[G₀W₀@r2SCAN] Si3W5 (I4/mcm, #140): hot-electron lifetime at 2 eV (G0W0) = 6.7 fs, inelastic mean free path of electrons at 2 eV from one-shot GW = 2.5 nm, inelastic mean free path of electrons at 5 eV from one-shot GW = 0.7 nm, quasihole lifetime at 2 eV from one-shot GW = 9.0 fs, hot-hole inelastic mean free path λh at 2 eV from one-shot GW = 2.5 nm
[G₀W₀@r2SCAN] AlPd4 (P2_13, #198): hot-electron lifetime at 2 eV (G0W0) = 8.8 fs, inelastic mean free path of electrons at 2 eV from one-shot GW = 4.5 nm, inelastic mean free path of electrons at 5 eV from one-shot GW = 1.1 nm, quasihole lifetime at 2 eV from one-shot GW = 2.5 fs, hot-hole inelastic mean free path λh at 2 eV from one-shot GW = 0.2 nm
[G₀W₀@r2SCAN] HfNi2 (I4/mmm, #139): hot-electron lifetime at 2 eV (G0W0) = 7.6 fs, inelastic mean free path of electrons at 2 eV from one-shot GW = 2.72 nm, inelastic mean free path of electrons at 5 eV from one-shot GW = 0.8 nm, quasihole lifetime at 2 eV from one-shot GW = 1.7 fs, hot-hole inelastic mean free path λh at 2 eV from one-shot GW = 0.3 nm
[G₀W₀@r2SCAN] C2Nb2Zr (R-3m, #166): hot-electron lifetime at 2 eV (G0W0) = 7.4 fs, inelastic mean free path of electrons at 2 eV from one-shot GW = 4.1 nm, inelastic mean free path of electrons at 5 eV from one-shot GW = 0.8 nm, quasihole lifetime at 2 eV from one-shot GW = 6.9 fs, hot-hole inelastic mean free path λh at 2 eV from one-shot GW = 2.1 nm
[G₀W₀@r2SCAN] LuNiSi2 (Cmcm, #63): hot-electron lifetime at 2 eV (G0W0) = 15.5 fs, inelastic mean free path of electrons at 2 eV from one-shot GW = 8.1 nm, inelastic mean free path of electrons at 5 eV from one-shot GW = 1.5 nm, quasihole lifetime at 2 eV from one-shot GW = 9.4 fs, hot-hole inelastic mean free path λh at 2 eV from one-shot GW = 2.59 nm
[G₀W₀@r2SCAN] Ge2Ti (Cmcm, #63): hot-electron lifetime at 2 eV (G0W0) = 5.9 fs, inelastic mean free path of electrons at 2 eV from one-shot GW = 1.65 nm, inelastic mean free path of electrons at 5 eV from one-shot GW = 0.9 nm, quasihole lifetime at 2 eV from one-shot GW = 11.8 fs, hot-hole inelastic mean free path λh at 2 eV from one-shot GW = 6.6 nm
[G₀W₀@r2SCAN] InSb2Te4 (R-3m, #166): hot-electron lifetime at 2 eV (G0W0) = 9.7 fs, inelastic mean free path of electrons at 2 eV from one-shot GW = 6.3 nm, inelastic mean free path of electrons at 5 eV from one-shot GW = 1.7 nm, quasihole lifetime at 2 eV from one-shot GW = 8.5 fs, hot-hole inelastic mean free path λh at 2 eV from one-shot GW = 4.7 nm
[G₀W₀@r2SCAN] CuInMg4 (C2/c, #15): hot-electron lifetime at 2 eV (G0W0) = 9.5 fs, inelastic mean free path of electrons at 2 eV from one-shot GW = 8.1 nm, inelastic mean free path of electrons at 5 eV from one-shot GW = 1.67 nm, quasihole lifetime at 2 eV from one-shot GW = 6.8 fs, hot-hole inelastic mean free path λh at 2 eV from one-shot GW = 5.2 nm